HSE06//r2SCAN+rVV10 gives Si0.5Ge0.5(100) with 1.6 O atoms per nm² adsorbed onto its 2×1 phase of doubly Cl-occupied dimers (one Cl on each atom) (1.23 nm² supercell) (remark: a rebuilt layer, which a real surface needn't reach; one random arrangement of the alloy; r2SCAN+rVV10 missed its lab check on level shifts) a highest occupied level of the slab's upper half (relative to vacuum) of -6.65 eV and a lowest unoccupied level of the slab's upper half (relative to vacuum) of -4.78 eV.
HSE06//r2SCAN+rVV10 gives a rearranged form of amorphous Al2O3 with F (1.11 nm² supercell) (remark: one patch of a glass that a learned potential made) a highest occupied level of the slab's upper half (relative to vacuum) of -9.70 eV and a lowest unoccupied level of the slab's upper half (relative to vacuum) of -3.15 eV.
r2SCAN+rVV10 gives initially bare (110)-oriented InP after a surface uptake of 8.2 × 10¹⁴ HF/cm² (1.47 nm² supercell) (remark: a rebuilt layer, which a real surface needn't reach; this method missed its lab check on level shifts) a highest occupied level of the slab's upper half (relative to vacuum) of -6.21 eV and a lowest unoccupied level of the slab's upper half (relative to vacuum) of -4.26 eV.
HSE06//r2SCAN+rVV10 predicts that restructured clean β-Si3N4(0001) after N-to-Cl exchange of 4.0 N nm⁻² at 3 Cl per N removed (1.50 nm² supercell) (remark: a rebuilt layer, which a real surface needn't reach) has a highest occupied level of the slab's upper half (relative to vacuum) of -8.02 eV and a lowest unoccupied level of the slab's upper half (relative to vacuum) of -3.20 eV.
HSE06//r2SCAN+rVV10 gives hydroxylated rutile SnO2(110), with 4.7 terminal OH and 4.7 bridging OH per nm², after replacing 0.8 OH per nm² by Cl (1.29 nm² supercell) (remark: sensitive to the slab's thickness) a highest occupied level of the slab's upper half (relative to vacuum) of -8.43 eV and a lowest unoccupied level of the slab's upper half (relative to vacuum) of -5.19 eV.
HSE06//r2SCAN+rVV10 predicts that AlN(10-10), with one NH2 on each top Al and one H on each top N, after replacing 1.1 NH2 per nm² by F (0.93 nm² supercell) has a highest occupied level of the slab's upper half (relative to vacuum) of -6.21 eV and a lowest unoccupied level of the slab's upper half (relative to vacuum) of -1.03 eV.
HSE06//r2SCAN+rVV10 predicts that the (111) surface of cubic bixbyite In2O3, initially clean, following adsorption of 3.4 HBr nm⁻² (1.78 nm² supercell) has a highest occupied level of the slab's upper half (relative to vacuum) of -7.66 eV and a lowest unoccupied level of the slab's upper half (relative to vacuum) of -5.62 eV.
r2SCAN+rVV10 predicts that a rearranged form of bare monoclinic HfO2(001), after replacing 0.9 O per nm² by S (1.05 nm² supercell) has a highest occupied level of the slab's upper half (relative to vacuum) of -7.24 eV and a lowest unoccupied level of the slab's upper half (relative to vacuum) of -3.35 eV.
r2SCAN+rVV10 predicts that OH-terminated 4H-SiC(0001) (one OH per surface Si) with 1.0 OH/nm² replaced by F (0.98 nm² supercell) (remark: on the hexagonally stacked one of this polytype's two terraces; the starting surface has a lower form; this method missed its lab check on level shifts) has a highest occupied level of the slab's upper half (relative to vacuum) of -6.11 eV and a lowest unoccupied level of the slab's upper half (relative to vacuum) of -3.11 eV.
HSE06//r2SCAN+rVV10 predicts that wurtzite ZnO(0001) hydroxylated with 5.6 bridging OH per nm², after substitution of 1.8 OH per nm² by Cl (1.08 nm² supercell) (remark: a rebuilt layer, which a real surface needn't reach; the polar slab has an unscreened field) has a highest occupied level of the slab's upper half (relative to vacuum) of -6.44 eV and a lowest unoccupied level of the slab's upper half (relative to vacuum) of -3.51 eV.
r2SCAN+rVV10 predicts that Si(111) with one Cl on every top Si atom after Cl→F exchange of 2.6 per nm² (1.15 nm² supercell) (remark: this method missed its lab check on level shifts) has a highest occupied level of the slab's upper half (relative to vacuum) of -6.13 eV and a lowest unoccupied level of the slab's upper half (relative to vacuum) of -4.94 eV.
HSE06//r2SCAN+rVV10 predicts that restructured clean β-Ga2O3(010) after O-to-F exchange of 7.3 O nm⁻² at 2 F per O removed (1.37 nm² supercell) (remark: a rebuilt layer, which a real surface needn't reach) has a highest occupied level of the slab's upper half (relative to vacuum) of -9.80 eV and a lowest unoccupied level of the slab's upper half (relative to vacuum) of -4.07 eV.